Computed values

When Cl2 adsorbed on aminated monoclinic HfO2(001), with 3.8 bridging NH2 and 3.8 bridging OH per nm² (coverage 0.95 per nm², intact) is calculated with r2SCAN+rVV10 (remark: the surface is metastable, as it has a lower form; at best metastable, as a reacted form is lower in r2SCAN+rVV10; a bond of the surface opens), the shortest bond from adsorbate Cl to surface Hf is 2.69 Å, the shortest bond from adsorbate Cl to surface N is 2.09 Å, the shortest hydrogen bond (N-H···Cl, from the surface's H to the acceptor) is 2.58 Å and the largest change in Cl-Cl bond length on adsorption is 0.326 Å.